- isolated neutral La–Au atom pair, most stable electronic state found: scalar-relativistic r²SCAN energy of the highest occupied orbital at an internuclear distance of 1.5 Å -3.02 eV, energy of the highest occupied orbital at an internuclear distance of 1.6 Å -2.91 eV, energy of the highest occupied orbital at an internuclear distance of 1.8 Å -2.67 eV, energy of the highest occupied orbital at an internuclear distance of 2 Å -3.01 eV, energy of the highest occupied orbital at an internuclear distance of 2.2 Å -2.80 eV, energy of the highest occupied orbital at an internuclear distance of 2.4 Å -2.92 eV
- isolated neutral S–In atom pair, most stable electronic state found: scalar-relativistic r²SCAN energy of the highest occupied orbital at an internuclear distance of 1.3 Å -4.42 eV, energy of the highest occupied orbital at an internuclear distance of 1.4 Å -4.75 eV, energy of the highest occupied orbital at an internuclear distance of 1.5 Å -5.08 eV, energy of the highest occupied orbital at an internuclear distance of 1.6 Å -5.40 eV, energy of the highest occupied orbital at an internuclear distance of 1.8 Å -5.91 eV, energy of the highest occupied orbital at an internuclear distance of 2 Å -6.28 eV